{"compound": "Hg2ZnTe3", "space_group": "Cc", "method": "r2SCAN", "high-frequency dielectric constant ε∞ (r2SCAN)": 12.27}
{"compound": "RhGeAs", "space_group": "P21/c", "method": "r2SCAN+rVV10", "net spin moment [μB per atom]": 0.00}